DFT results

* orthorhombic W<sub>2</sub>Ru<sub>3</sub>Ag<sub>3</sub> (Amm2): LDA computed band gap 0.00 eV